Relaxed structures from a DFT study of the P vacancy at the P core of the 90° Shockley partial in InP (F-43m)

They can include metastable forms and reference structures, such as a clean host or a free molecule. Learned potentials proposed many of the starting structures, and made any amorphous part.

The defect in the dipole's cell (In288P287, charge -3), relaxed in r2SCAN:
575
Lattice="20.4103 -20.5032 0.021 22.9027 20.5032 -0.0398 0 0 16.707" pbc="T T T"
In 28.285 -9.797 0.002
P 21.144 -7.273 0.006
P 28.328 -7.248 0.02
In 23.558 -6.4 0.008
In 30.733 -6.386 0.041
P 8.85 -3.813 0.004
P 23.709 -3.844 0.012
In 18.942 -2.999 0.003
In 26.125 -2.959 0.004
P 19.373 -0.464 -0.002
In 8.179 0.406 0.028
P 22.077 2.981 -0.003
P 29.342 2.967 -0.017
In 17.38 3.888 0.002
In 24.502 3.852 -0.009
P 31.879 6.262 -0.02
P 17.442 6.429 0.011
P 24.601 6.414 -0.007
In 19.834 7.274 0
In 27.026 7.259 -0.012
P 12.645 9.786 -0.006
P 19.841 9.823 0.004
P 27.052 9.826 -0.018
In 22.234 10.691 -0.014
In 29.475 10.679 -0.015
P 22.178 13.248 -0.023
P 29.438 13.246 -0.032
In 17.377 14.036 -0.009
P 30.84 -3.838 0.056
P 3.518 -0.439 0.052
In 15.048 10.604 0.05
P 15.015 13.133 0.113
In 14.548 0.585 0.2
In 33.245 -2.979 0.321
P 34.001 -0.535 0.873
In 12.055 0.591 1.46
P 36.023 -0.683 1.779
P 12.756 -3.726 1.922
P 17.592 -17.521 2.045
In 12.673 -6.309 2.018
In 25.358 0.447 2.045
In 40.783 0.424 1.973
P 11.42 3.033 2.013
In 35.483 3.667 2.032
In 6.747 3.898 2.026
P 35.49 6.288 2.037
In 9.062 7.287 2.032
P 20.825 16.642 2.035
In 23.206 17.513 2.029
P 22.804 20.057 2.014
In 19.999 -16.663 2.068
P 19.897 -14.105 2.074
P 27.078 -14.059 2.065
In 15.003 -13.294 2.073
In 22.303 -13.248 2.082
P 15.03 -10.705 2.077
P 22.284 -10.69 2.085
P 29.45 -10.677 2.085
In 31.862 -9.89 2.099
In 10.213 -9.784 2.086
In 17.455 -9.84 2.085
In 24.685 -9.819 2.092
P 31.852 -7.36 2.111
P 17.52 -7.27 2.096
P 24.731 -7.266 2.096
P 10.232 -7.188 2.085
In 19.949 -6.415 2.095
In 27.136 -6.41 2.099
P 20.106 -3.855 2.106
P 27.241 -3.859 2.1
P 5.218 -3.81 2.088
In 36.529 -3.173 2.119
In 22.537 -2.975 2.096
In 29.645 -3.013 2.111
In 7.642 -2.913 2.129
In 15.287 -2.938 2.059
P 15.91 -0.45 2.121
P 30.017 -0.476 2.053
P 22.922 -0.432 2.092
In 4.771 0.431 2.116
In 18.288 0.411 2.115
P 4.383 2.978 2.057
P 18.509 2.968 2.09
P 25.696 2.995 2.083
In 20.905 3.841 2.091
In 28.159 3.828 2.082
In 13.784 3.936 2.051
P 21.006 6.4 2.089
P 28.237 6.399 2.077
P 13.838 6.467 2.089
In 16.249 7.244 2.105
In 30.692 7.193 2.067
In 23.408 7.273 2.082
P 16.251 9.782 2.133
P 23.435 9.835 2.076
P 30.707 9.795 2.062
In 18.634 10.658 2.094
In 25.845 10.697 2.067
P 18.581 13.206 2.088
P 25.808 13.261 2.057
In 20.96 14.088 2.067
In 28.222 14.132 2.055
In 34.237 -6.535 2.234
P 7.228 -0.375 2.245
P 32.994 2.829 2.181
P 34.178 -4.018 2.429
In 32.399 0.297 2.627
P 12.319 -0.422 3.854
In 37.084 0.392 3.942
P 39.577 -0.446 4.04
P 13.864 -7.189 4.142
In 11.647 -2.888 4.082
In 1.106 0.429 4.12
In 28.845 0.422 4.094
P 36.834 2.948 4.098
P 14.92 2.965 4.126
P 7.868 3.106 4.137
In 39.26 3.818 4.093
In 10.26 3.94 4.111
P 10.252 6.48 4.123
In 34.302 7.22 4.127
In 29.502 10.735 4.132
P 29.507 13.321 4.133
In 24.57 14.096 4.142
P 24.431 16.651 4.122
In 19.637 17.52 4.124
P 21.212 -17.521 4.155
In 23.611 -16.664 4.169
P 16.266 -14.117 4.155
P 23.5 -14.108 4.17
In 18.682 -13.259 4.163
In 25.895 -13.249 4.171
P 11.418 -10.686 4.172
P 18.676 -10.695 4.169
P 25.856 -10.698 4.179
In 28.255 -9.863 4.179
In 13.831 -9.779 4.155
In 21.09 -9.836 4.174
P 21.148 -7.277 4.179
P 28.257 -7.327 4.192
In 30.673 -6.576 4.204
In 16.316 -6.375 4.18
In 23.557 -6.402 4.182
In 9.031 -6.239 4.174
P 30.641 -4.06 4.196
P 37.72 -3.937 4.218
P 16.439 -3.81 4.193
P 23.7 -3.848 4.185
P 9.065 -3.629 4.186
In 3.929 -2.987 4.166
In 18.911 -2.977 4.191
In 26.112 -2.98 4.185
P 3.52 -0.444 4.156
P 26.445 -0.434 4.171
In 14.719 0.392 4.198
In 21.788 0.43 4.21
P 22.083 2.982 4.181
P 29.345 2.954 4.192
In 17.314 3.813 4.172
In 24.504 3.856 4.171
P 31.872 6.343 4.2
P 17.412 6.369 4.191
P 24.613 6.422 4.168
In 19.806 7.239 4.177
In 12.652 7.288 4.177
In 27.036 7.284 4.158
P 12.64 9.823 4.187
P 19.829 9.794 4.177
P 27.077 9.857 4.152
In 15.053 10.605 4.224
In 22.222 10.674 4.166
P 22.172 13.232 4.153
In 17.398 14.023 4.196
P 19.357 -0.444 4.253
In 31.852 3.748 4.254
P 15.031 13.135 4.278
In 8.352 0.588 4.375
In 32.942 -3.13 4.501
P 32.242 -0.65 5.143
In 10.838 0.587 5.647
P 30.183 -0.621 6.016
P 36.145 -0.506 6.102
In 40.817 0.428 6.122
P 17.592 -17.52 6.229
In 20.004 -16.667 6.246
In 15.064 -13.233 6.246
P 15.054 -10.66 6.241
P 5.196 -3.84 6.246
P 4.37 2.983 6.246
P 11.425 3.035 6.176
In 35.631 3.827 6.227
In 13.817 3.854 6.228
P 13.83 6.409 6.249
P 35.552 6.399 6.222
In 9.063 7.282 6.226
In 30.655 7.299 6.242
P 30.694 9.871 6.232
In 25.844 10.687 6.241
P 25.799 13.248 6.23
In 20.972 14.089 6.243
In 28.214 14.108 6.219
P 20.841 16.646 6.216
In 23.221 17.521 6.214
P 22.852 20.071 6.179
P 19.899 -14.106 6.255
P 27.077 -14.065 6.274
In 22.305 -13.252 6.261
P 22.281 -10.693 6.266
P 29.451 -10.678 6.272
In 31.857 -9.867 6.302
In 10.219 -9.763 6.256
In 17.48 -9.82 6.256
In 24.681 -9.825 6.265
P 17.539 -7.259 6.255
P 24.719 -7.273 6.275
P 31.849 -7.333 6.32
P 10.233 -7.173 6.262
In 19.967 -6.408 6.268
In 27.125 -6.438 6.284
In 12.676 -6.301 6.254
P 20.124 -3.853 6.268
P 27.203 -3.889 6.29
P 12.746 -3.715 6.265
In 29.604 -3.116 6.28
In 36.501 -3.053 6.269
In 22.554 -2.979 6.282
In 7.608 -2.92 6.252
In 15.257 -2.919 6.305
P 6.98 -0.432 6.307
P 22.967 -0.44 6.289
In 4.606 0.424 6.283
In 18.127 0.42 6.329
In 25.384 0.455 6.296
P 18.484 2.965 6.268
P 25.689 3.006 6.267
In 20.892 3.832 6.265
In 6.745 3.889 6.253
In 28.137 3.85 6.257
P 21.001 6.394 6.266
P 28.23 6.421 6.251
In 16.231 7.231 6.278
In 23.405 7.265 6.256
P 16.245 9.774 6.307
P 23.433 9.827 6.253
In 18.638 10.632 6.271
P 18.603 13.177 6.27
In 34.247 -6.527 6.38
P 15.661 -0.382 6.425
P 33.216 2.933 6.352
P 34.191 -3.993 6.511
In 33.857 0.446 6.793
P 10.568 -0.435 8.026
In 37.357 0.399 8.147
P 21.205 -17.521 8.342
P 16.28 -14.092 8.34
In 18.696 -13.242 8.347
In 25.89 -13.196 8.348
In 13.848 -9.797 8.337
P 13.903 -7.224 8.319
In 16.346 -6.397 8.349
P 37.703 -3.945 8.338
P 16.5 -3.843 8.35
In 3.958 -2.977 8.348
In 11.271 -2.904 8.255
P 39.751 -0.457 8.255
P 26.681 -0.424 8.305
In 1.093 0.426 8.347
In 29.201 0.42 8.309
P 36.875 2.94 8.303
P 7.925 2.984 8.319
P 29.406 2.985 8.309
P 14.998 3.1 8.341
In 39.279 3.844 8.295
In 10.286 3.896 8.276
P 10.249 6.443 8.308
P 24.602 6.419 8.349
P 31.87 6.433 8.319
In 12.651 7.257 8.337
In 27.026 7.267 8.345
In 34.31 7.261 8.314
P 27.052 9.833 8.335
In 22.237 10.692 8.343
In 29.471 10.695 8.335
P 22.183 13.249 8.336
P 29.438 13.259 8.32
In 17.392 14.017 8.347
In 24.584 14.107 8.323
P 24.452 16.663 8.306
In 19.635 17.49 8.309
In 23.601 -16.658 8.352
P 23.506 -14.098 8.352
P 11.422 -10.653 8.351
P 18.682 -10.677 8.35
P 25.877 -10.648 8.356
In 21.097 -9.822 8.356
In 28.282 -9.805 8.358
P 21.155 -7.262 8.363
P 28.315 -7.256 8.375
In 8.952 -6.365 8.355
In 23.568 -6.391 8.37
In 30.72 -6.41 8.404
P 30.792 -3.855 8.404
P 8.85 -3.808 8.357
P 23.727 -3.833 8.374
In 18.952 -2.991 8.366
In 26.147 -2.949 8.39
P 19.383 -0.458 8.363
P 3.524 -0.439 8.411
In 8.175 0.407 8.381
In 21.798 0.432 8.365
P 22.076 2.984 8.357
In 17.377 3.89 8.359
In 24.497 3.858 8.357
In 31.872 3.859 8.353
P 17.442 6.431 8.368
In 19.834 7.274 8.358
P 12.643 9.796 8.359
P 19.844 9.822 8.365
In 15.045 10.618 8.392
P 15.013 13.155 8.448
In 14.545 0.587 8.556
In 33.203 -3.08 8.683
P 33.948 -0.6 9.198
In 12.052 0.593 9.815
P 36.014 -0.65 10.051
P 12.758 -3.718 10.277
P 17.605 -17.512 10.423
In 20.011 -16.655 10.434
P 19.905 -14.097 10.436
P 27.08 -14.054 10.422
In 15.034 -13.255 10.431
In 22.311 -13.24 10.441
P 15.048 -10.673 10.432
P 22.293 -10.682 10.443
P 29.451 -10.669 10.444
In 17.473 -9.821 10.442
P 10.234 -7.173 10.442
In 12.677 -6.299 10.376
P 5.219 -3.812 10.448
In 36.499 -3.169 10.435
In 15.289 -2.933 10.415
P 30.212 -0.461 10.448
P 22.995 -0.426 10.443
In 25.464 0.435 10.411
In 40.809 0.437 10.391
P 4.384 2.98 10.415
P 11.419 3.035 10.367
P 18.509 2.973 10.446
P 25.721 2.993 10.426
P 33.039 3.062 10.445
In 20.904 3.846 10.449
In 28.186 3.814 10.431
In 35.53 3.751 10.382
In 6.747 3.902 10.382
In 13.782 3.939 10.405
P 21.008 6.404 10.447
P 28.245 6.395 10.421
P 35.525 6.354 10.39
P 13.837 6.471 10.443
In 9.062 7.295 10.39
In 23.411 7.276 10.44
In 30.677 7.252 10.443
P 23.438 9.837 10.434
P 30.703 9.839 10.421
In 25.849 10.699 10.426
P 25.811 13.262 10.415
In 20.961 14.087 10.425
In 28.226 14.13 10.416
P 20.828 16.64 10.407
In 23.21 17.512 10.393
P 22.82 20.058 10.388
In 31.858 -9.867 10.463
In 10.218 -9.765 10.451
In 24.694 -9.808 10.45
P 17.534 -7.253 10.452
P 24.747 -7.255 10.455
P 31.848 -7.335 10.483
In 19.965 -6.403 10.454
In 27.152 -6.39 10.466
P 20.129 -3.843 10.465
P 27.291 -3.838 10.47
In 22.564 -2.965 10.463
In 29.704 -2.981 10.523
In 7.643 -2.913 10.485
P 15.91 -0.445 10.476
In 4.772 0.433 10.476
In 18.287 0.415 10.473
In 16.245 7.256 10.455
P 16.245 9.795 10.478
In 18.633 10.66 10.451
P 18.58 13.208 10.453
In 34.239 -6.519 10.58
P 7.229 -0.374 10.601
P 34.167 -4.01 10.803
In 32.581 0.571 11.039
P 12.317 -0.421 12.208
In 11.646 -2.887 12.438
P 39.513 -0.447 12.397
In 36.967 0.34 12.387
P 21.217 -17.518 12.52
In 23.615 -16.656 12.528
P 16.257 -14.128 12.513
P 23.506 -14.1 12.528
In 18.673 -13.263 12.523
In 25.901 -13.233 12.527
P 11.423 -10.682 12.529
P 18.678 -10.697 12.525
P 25.871 -10.68 12.535
In 13.833 -9.776 12.515
In 21.092 -9.833 12.532
In 28.269 -9.826 12.536
P 21.161 -7.273 12.536
P 13.866 -7.187 12.497
In 16.318 -6.372 12.535
In 23.572 -6.392 12.543
In 9.031 -6.239 12.535
P 16.442 -3.808 12.546
P 23.739 -3.839 12.544
P 9.066 -3.629 12.543
In 3.929 -2.988 12.525
In 18.915 -2.973 12.541
P 3.523 -0.445 12.518
P 26.577 -0.427 12.53
In 1.11 0.431 12.495
In 21.809 0.428 12.545
P 36.806 2.917 12.45
P 14.92 2.967 12.478
P 22.094 2.982 12.528
P 29.381 2.97 12.526
P 7.869 3.106 12.491
In 17.313 3.821 12.524
In 24.52 3.849 12.518
In 39.226 3.802 12.46
In 10.261 3.941 12.466
P 17.409 6.377 12.541
P 24.621 6.417 12.519
P 31.872 6.381 12.545
P 10.253 6.481 12.478
In 19.805 7.244 12.532
In 34.307 7.224 12.496
In 12.651 7.293 12.53
In 27.047 7.276 12.51
P 12.639 9.827 12.541
P 19.827 9.798 12.534
P 27.081 9.851 12.507
In 22.22 10.676 12.522
In 29.505 10.73 12.511
P 22.17 13.233 12.512
P 29.509 13.317 12.497
In 17.378 14.052 12.546
In 24.568 14.095 12.5
P 24.43 16.65 12.484
In 19.607 17.526 12.481
P 28.294 -7.286 12.552
In 30.7 -6.459 12.575
P 30.777 -3.943 12.592
P 37.682 -3.908 12.56
In 26.162 -2.961 12.564
P 19.372 -0.442 12.598
In 14.716 0.395 12.551
In 29.046 0.402 12.561
In 31.88 3.793 12.623
In 15.051 10.616 12.574
P 15.021 13.142 12.63
In 8.353 0.588 12.731
In 33.08 -2.865 12.918
In 33.046 -0.077 13.735
In 10.838 0.587 14.002
P 35.791 -0.526 14.445
In 40.763 0.412 14.487
P 11.426 3.035 14.529
P 22.818 20.072 14.532
P 17.574 -17.529 14.587
In 19.986 -16.671 14.602
P 19.894 -14.108 14.611
P 27.077 -14.064 14.628
In 15.004 -13.294 14.597
In 22.302 -13.249 14.616
P 15.033 -10.705 14.593
P 22.289 -10.687 14.621
P 29.447 -10.678 14.624
In 10.217 -9.779 14.617
In 17.458 -9.844 14.609
In 24.69 -9.807 14.619
P 17.53 -7.277 14.607
P 24.748 -7.253 14.631
P 10.232 -7.185 14.619
In 19.958 -6.418 14.618
In 27.157 -6.387 14.64
In 12.673 -6.308 14.61
P 20.12 -3.861 14.616
P 5.197 -3.843 14.603
P 12.745 -3.721 14.619
In 22.552 -2.982 14.623
In 36.433 -3.01 14.612
In 7.608 -2.921 14.608
P 30.349 -0.468 14.577
P 22.973 -0.444 14.625
In 4.612 0.425 14.639
In 25.398 0.443 14.607
P 33.079 2.635 14.602
P 4.374 2.984 14.601
P 18.487 2.966 14.616
P 25.701 2.998 14.612
In 35.465 3.653 14.56
In 20.896 3.831 14.611
In 28.155 3.843 14.594
In 6.747 3.89 14.606
In 13.818 3.854 14.581
P 35.501 6.281 14.569
P 13.832 6.408 14.599
P 21.002 6.393 14.617
P 28.235 6.414 14.606
In 16.23 7.236 14.631
In 30.677 7.247 14.633
In 9.061 7.283 14.579
In 23.409 7.261 14.605
P 23.433 9.823 14.605
P 30.701 9.833 14.604
In 18.629 10.645 14.622
In 25.845 10.68 14.595
P 18.586 13.191 14.619
P 25.799 13.242 14.585
In 20.958 14.095 14.596
In 28.213 14.105 14.579
P 20.821 16.651 14.57
In 23.202 17.524 14.567
In 31.849 -9.86 14.652
P 31.844 -7.334 14.669
P 27.303 -3.839 14.654
In 15.255 -2.921 14.656
In 29.711 -2.942 14.654
P 6.983 -0.433 14.662
In 18.128 0.42 14.67
P 16.241 9.779 14.658
In 34.244 -6.543 14.754
P 15.662 -0.384 14.774
P 34.174 -4.05 14.898
P 10.57 -0.438 16.38
In 37.151 0.347 16.43
In 11.27 -2.908 16.608
P 39.625 -0.457 16.584
In 29.054 0.417 16.578
P 36.806 2.904 16.643
In 39.214 3.81 16.637
In 10.288 3.894 16.629
P 21.204 -17.523 16.689
In 23.599 -16.658 16.703
P 16.25 -14.122 16.689
P 23.506 -14.098 16.704
In 18.667 -13.26 16.697
In 25.889 -13.194 16.7
P 11.409 -10.707 16.703
P 18.667 -10.694 16.702
P 25.879 -10.646 16.709
In 13.831 -9.829 16.686
In 21.083 -9.834 16.706
P 13.893 -7.25 16.671
In 8.95 -6.371 16.708
In 16.335 -6.412 16.699
P 16.491 -3.855 16.7
P 37.669 -3.93 16.682
In 3.953 -2.976 16.697
P 26.573 -0.427 16.687
In 1.085 0.423 16.688
In 21.784 0.43 16.692
P 7.926 2.982 16.671
P 15 3.099 16.693
In 31.867 3.619 16.674
P 10.249 6.439 16.659
In 12.652 7.25 16.687
In 34.284 7.191 16.652
In 24.579 14.106 16.672
P 24.447 16.662 16.652
In 19.6 17.503 16.656
